Computed values

With r2SCAN+U, we obtain for GdMnGe$_{2}$O$_{7}$ in #67 a magnetic moment of 0.00 μB per atom.